Computed values

1. fcc Fe23B6: DFT (r2SCAN) enthalpy of formation -0.12 eV per atom
2. CeMgCu2 (P63/mmc): DFT (r2SCAN) crystal density 6.13 g cm⁻³, energy relative to competing phases 22 meV per atom, cohesive energy E_c 3.48 eV per atom, D(E_F) 1.03 per eV per atom